With PBEsol, we obtain for wurtzite GaN with Gd on 8.33% of the cation sites ((0001) film at 0% biaxial strain, one quasi-random Ga44Gd4N48 cell, uniform polarization reversal through the layered hexagonal structure) (remark: the same calculation in r2SCAN+rVV10 missed its lab check; real films switch at far lower fields) an intrinsic coercive field from max. dE/dP along the path, forward switching of 39.5 MV/cm and a theoretical intrinsic coercivity from the steepest slope of the polarization-reversal path, backward of 39.5 MV/cm.

Calculations on the reaction [C5H9O2]* + Ru(EtCp)2 → EtCp* + [C5H9O2]Ru(EtCp)* (Ru(EtCp)2 = bis(ethylcyclopentadienyl)ruthenium) at a full inhibitor layer of pivalic acid (bound by tBuCOOH → C5H9O2* + ½ H2; 3.9 per nm²) on bare TiN(100) surface (1.78 nm² cell, gas at 10 Pa) with transition-state theory on r2SCAN+rVV10 (remark: not checked against measurements; from a constrained structure, not a true saddle; its electronic state is in doubt; the reference layer relaxed to a lower form; with estimated vibrations) yield a base-10 logarithm of the Arrhenius A factor for reaction from the adsorbed precursor state in s⁻¹ at 250 °C of 13.5 and a decadic logarithm of the rate coefficient in s⁻¹ for reaction out of the adsorbed state at 250 °C of -83.8.

With B2GP-PLYP-D3(BJ)//ωB97X-D3(BJ), we obtain for gaseous GaH3(SMe2) (name: (dimethyl sulfide)trihydridogallium) (remark: not checked against measurements; the ion is at best metastable) a vertical detachment energy of the anion (weakly bound fragments) of 1.09 eV.

With HSE06 on r2SCAN geometries, we obtain for an O atom (bonded to 3 In and 1 Zn; 3.15 Å from the defect) at an O vacancy (charge +2; the missing O was bonded to 4 In; nearest metals In at 2.3 Å, In at 2.3 Å, In at 2.3 Å, In at 2.5 Å and In at 3.3 Å) in In-Zn-O in the amorphous phase (In:Zn at. ratio 1:1) (remark: such values missed their lab check; a learned potential made the glass; the structure isn't a minimum in HSE06; includes a lasting rearrangement of the glass) a ¹⁷O quadrupole coupling constant (C_Q) of -1.48 MHz.